Calculated properties

crystal & symmetry & theory & formation enthalpy [eV/atom] \\
\hline
Y3GaBr3 & Pm-3m & r²SCAN+rVV10 & -1.48 \\